formula  symmetry  system  method  surface energy per unit area [J m-2]
Fe6 Ge6 Sc1  No. 191  (10-10) slab  r²SCAN  1.38